Within HSE, a regular As-As bond with 2 added F atoms near the Al2O3/As-terminated In0.5Ga0.5As(001) interface (in the In0.5Ga0.5As, 1.2 Å away from interface 1 with Al2O3, top (001) face, arsenic termination) (remark: one site in one model; one charge is only metastable; the passivant doesn't stay bonded at the defect; the defect moves or rebonds away from this site; includes a wider rearrangement of the stack; this method missed its lab check) is found to have a transition level above valence band of In0.5Ga0.5As (+2/0) of -0.21 eV, a transition level above valence band of In0.5Ga0.5As (+1/0) of -0.94 eV, a transition level above valence band of In0.5Ga0.5As (0/-1) of 1.00 eV and a transition level above valence band of In0.5Ga0.5As (0/-2) of 0.69 eV.